Computed values

(101) surface of α-cristobalite SiO₂ with a single-silanol density of 4.9 nm⁻², N atom (in C7H12HfNO; bonded to 2 C and Hf) of the adsorbed product of the step O-Hf(C5H5)(NMe2)2* + H2O → O-Hf(C5H5)(NMe2)(OH)* + HNMe2 (earlier: HfCp(NMe2)3 binds at O-H and loses NMe2 as HNMe2), coverage 0.61 per nm² / r²SCAN ΔSCF on r²SCAN+rVV10 geometries (remark: not checked against measurements; the product may have lower forms) / N 1s core-level shift (CLS) vs. N bonded to 2 C and Hf in gas-phase CpHf(NMe2)3, averaged over 3 such atoms: 0.60 eV / initial-state contribution to the N 1s core-level binding-energy shift relative to N bonded to 2 C and Hf in gaseous HfCp(NMe2)3, averaged over 3 such atoms: 1.09 eV / final-state component of the N 1s XPS shift relative to N with 2 C and Hf neighbors in gaseous cyclopentadienyltris(dimethylamido)hafnium, a mean over 3 such atoms: -0.49 eV